Formula; Space group; System; measured; Functional; Result
ScSeF; C2/m; -; -; r2SCAN+D3(BJ); cell volume per atom 18 Å³ per atom
NaLaZr2O6; R3; -; -; DFT-PBEsol; electron effective mass m* 1.96 mₑ
LuNi3Si2; P6/mmm; +0.5% biaxial strain in the (0001) plane; -; DFT-PBEsol; cell volume per atom 13 Å³ per atom
In3Ga2AlP6; Pm; -; -; PET-OMat-S (machine-learned potential); lowest zone-center optical phonon frequency (negative if imaginary) 54.37 1/cm
L12 VPd3; -; -; -; r2SCAN-L; "density of states within about 0.2 eV of the Fermi energy 0.977 states/eV per atom; spin polarization near EF 74.41 %; maximum local spin moment 1.537 μ_B"
β-magnesium molybdate; -; -2.25% biaxial strain in the (001) plane, other dimensions held; -; DFT (r2SCAN); "strain energy per atom 10.84 meV per atom; mean in-plane normal stress in the tension-positive convention -5.623 GPa"
alpha-PbO2-type tin(IV) oxide; -; -; SnO2 (P42/mnm): electron mass 0.3 m_e (density-of-states); SOGGA; electron effective mass m* 0.17 mₑ
CrFe2Cu; I4/mmm; -; -; MACE-MPA-0 (machine-learned potential); "VRH shear modulus G 77.59 GPa; Young's modulus E in the Hill approximation 192.9 GPa; elastic constant C11 188.3 GPa; elastic constant C12 109.7 GPa; elastic constant C13 94.99 GPa; elastic constant C33 159.4 GPa"